a Si dangling bond (backed by three O) near the interface of SiO2 on Si(110) (model 2) (3.5 Å into the amorphous SiO2 from interface 1) was studied in HSE06 (remark: one site in one model; this method missed its lab check), where its isotropic HFCC (29Si) of the atom with the largest spin population, charge state 0 equals -1208.7 MHz.